DFT results

MoV2Ge2 (space group No. 127); HSE06 hybrid DFT (remark: without LO-TO splitting); top optical phonon 342 cm-1
AlZn4Pd5 (space group No. 123); DFT (PBEsol) (remark: without LO-TO splitting); top optical phonon 296 cm-1
SnHfSe4 (space group No. 164); rev-vdW-DF2 (remark: without LO-TO splitting); top optical phonon 253 cm-1
PtAgCuAl (space group Pmmm); EAM (force field) (remark: doubtful: it relaxed to a cell whose proportions differ from the given one's by over 8%; without LO-TO splitting); top optical phonon 296 cm-1
Sn3Cu2AuPd6 (space group No. 47), -2.25% (010) biaxial strain; SevenNet-0 (machine-learned potential) (remark: without LO-TO splitting); top optical phonon 176 cm-1
NiW3VSi7 (space group No. 25); PET-OMat-S (machine-learned potential) (remark: without LO-TO splitting); top optical phonon 398 cm-1
Sc3VRu4 (space group R-3m); PET-OMat-S (machine-learned potential) (remark: without LO-TO splitting); top optical phonon 269 cm-1
NiCo5MoTa (space group No. 123); PET-OMat-S (machine-learned potential) (remark: without LO-TO splitting); top optical phonon 250 cm-1
Cr3Fe3Ga2 (space group Pmmm); MACE-MPA-0 (machine-learned potential) (remark: without LO-TO splitting); top optical phonon 265 cm-1
Na2BeSnP2 (space group P3m1); SevenNet-l3i5 (machine-learned potential) (remark: without LO-TO splitting); top optical phonon 591 cm-1
In3PtRh2Y3 (space group No. 189); PET-OMat-S (machine-learned potential) (remark: without LO-TO splitting); top optical phonon 177 cm-1
Ni4Pd (space group No. 12); SevenNet-l3i5 (machine-learned potential) (remark: without LO-TO splitting); top optical phonon 254 cm-1